Computed values

Q: What does r²SCAN+rVV10 give for C18H24CuN2O16S2 [No. 2]?
A: The main component V_zz of the EFG tensor at N is -10.1 ×10²¹ V/m², the asymmetry parameter η of the N EFG tensor is 0.28, the abs(C_Q) for N is 4.99 MHz, the highest N NQR frequency is 4.10 MHz, the main component V_zz of the EFG tensor at Cu is -18.2 ×10²¹ V/m² and the asymmetry parameter η of the Cu EFG tensor is 0.00.

Q: What does r2SCAN meta-GGA give for Ta2PtAl [No. 71]?
A: The abs(C_Q) for Al is 6.97 MHz and the highest Al NQR frequency is 2.08 MHz.